wurtzite AlN doped with 33.3% Gd on the cation sites ((0001) epitaxial film, +2% biaxial strain, alloy modeled by one Al32Gd16N48 SQS) was studied in LDA (remark: not checked against measurements), where its unit-cell dimension a equals 3.393 Å and its unit-cell edge c equals 5.066 Å.

Within DD-PBE0 on HSE06 geometries, Ta_{i} in baddeleyite-type HfO2 (charge +2, spin 1/2, about C1 symmetry, nucleus: O with 4 Hf at 2.13 to 2.25 Å, 3.37 Å from the atom with the most spin) is found to have an a_iso(¹⁷O) of -10.8 MHz, an A_dip(¹⁷O) (A∥ = A_iso + 2A_dip) of -2.57 MHz, a ¹⁷O NQCC of -0.92 MHz and a spin-up minus spin-down electron count in the atom's Voronoi cell of 0.036 electrons.

Within scalar-relativistic r2SCAN, an isolated pair of neutral Na and As atoms (lowest electronic state found, spin-unrestricted) is found to have a total spin squared ⟨S²⟩ at an interatomic distance of 0.2 Å of 2.00, a total spin squared ⟨S²⟩ at an interatomic distance of 0.25 Å of 0.00, a total spin squared ⟨S²⟩ at an interatomic distance of 0.3 Å of 0.00, a total spin squared ⟨S²⟩ at an interatomic distance of 0.35 Å of 0.00, a total spin squared ⟨S²⟩ at an interatomic distance of 0.4 Å of 0.00 and a total spin squared ⟨S²⟩ at an interatomic distance of 0.45 Å of 0.00.

Within r2SCAN, Cl_{i} diffusion in titanium silicide TiSi2 in #70 (at rest Cl takes a site of Si and pushes that atom out, with a the shortest axis and c the longest, at the highest saddle for diffusion within the (010) plane, Cl next to 6 Si and 2 Ti, host Si displaced off the lattice sites) (remark: rough, from a coarse k-mesh) is found to have a relaxation volume of 24.2 Å³.

the gas-phase reaction Pd(allyl)(hfac) → Pd(allyl) + hfac (hfac: hexafluoroacetylacetonato) was studied in PBE0-D3(BJ), where its Pd-O bond length to the leaving ligand in the reactant equals 2.074 Å, its total Mayer-Wiberg bond order to the leaving ligand equals 0.52, its QTAIM charge of the leaving ligand in the reactant equals -0.70 e and its vertical electronic dissociation energy (unrelaxed fragments) equals 480 kJ/mol.

Within ωB97M-V//ωB97X-D3(BJ), the gas-phase dissociative ionization e⁻ + RhCp(CO)(PMe3) → Rh(CO)(PMe3)⁺ + Cp + 2 e⁻ (remark: not checked against measurements) is found to have a thermochemical threshold at 0 K of 9.77 eV.

Within ωB97X-D3(BJ), the homogeneous gas-phase protolytic reaction between Ir(CH2CHCH2)(CO)3 and HI producing IrI(CO)3 and CH3CHCH2 is found to have an activation entropy at 298 K and 1 bar relative to the separated reactants on the singlet surface of -146.6 J/(mol K) and a zero-point energy correction to the activation enthalpy from separated reactants (singlet pathway) of 1.0 kJ/mol.

Within r2SCAN+rVV10, a surface N atom (bonded to 5 Ti, and to B of the adsorbate; 0.2 Å above the adsorbate-free surface's top heavy atom) beside intact adsorbed BCl3 on clean TiN(100) surface (surface coverage 0.86 nm⁻²) is found to have a length of the shortest nitrogen–titanium bond of 2.24 Å, a max. N-Ti bond distance of 2.39 Å and a d(N–B_ads) of 1.47 Å.

The O PKA in O2 Si1 (α-quartz phase, one run, 15.7 eV primary knock-on atom with 2 bonds to Si, 180 atoms, T = 0 K, initial velocity along [0.1 0.09 -0.19 1] at 54° to one of its bond vectors, aimed 1.3 Å off the Si atom 1.0 Å ahead) was studied in r2SCAN (remark: not checked against measurements), where its trajectory's peak potential energy above that of the defect-free crystal equals 13.08 eV.

oxygen-deficient Be-doped rutile TiO2 (1 Ti-site Be and 1 O vacancy in 16 f.u.) (energetically most favorable arrangement found, stress-free (P1), referred to the ideal rutile cell with a ≤ b) was studied in PBEsol (remark: the same calculation in r2SCAN+rVV10 missed its lab check; the rutile cell is partly reconstructed; the rutile cell can't hold a distortion that may lower it; the cell is polar, so this may be a frozen ferroelectric's response; undoped rutile TiO2 comes out much too soft), where its frequency of the a-polarised soft phonon equals 70 1/cm, its soft phonon frequency for polarization along b equals 70 1/cm, its soft-mode frequency ωs in the c direction equals 63 1/cm, its fractional soft-mode contribution to ε_ion along a equals 0.19, its proportion of the ionic dielectric response along b arising from the soft phonon equals 0.22 and its ratio of the soft-mode dielectric strength to the ionic permittivity along c equals 0.54.

InGaZnO4 (space group R3m) with 6.25% Si substitution on the Ga sublattice (7.7×10²⁰ cm⁻³) (Ga and Zn on separate crystal planes, periodically arranged neutral dopants, cell fixed to the undoped r2SCAN one, spin-orbit interaction omitted) was studied in TASK on r2SCAN geometries (remark: the same calculation in HSE06 missed its lab check), where its calculated energy gap change of the dopant-free host with an equal number of excess electrons in a homogeneous neutralizing background equals -0.023 eV, its absorption-edge upshift ΔE (undoped host + jellium, same electron concentration n) equals 0.906 eV, its m*_opt (undoped host + jellium, same electron concentration) equals 0.399 m_0 and its unscreened free-carrier plasma energy of the undoped crystal with as many electrons and a uniform neutralising background equals 1.63 eV.

Within harmonic transition-state theory on rev-vdW-DF2, the SiH4* + I* -> SiH3* + HI* step on the Si-terminated Mo3Si(110) slab (remark: this method missed its lab check on barriers) is found to have a log10 k_fwd (s⁻¹ per site, unit coverages) at 200 °C of -3.1, a log10 k_fwd (s⁻¹ per site, unit coverages) at 300 °C of 0.0, a log10 k_fwd (s⁻¹ per site, unit coverages) at 400 °C of 2.1 and a log10 of the reverse rate constant in s⁻¹ at 300 °C, per site at unit coverages of 8.4.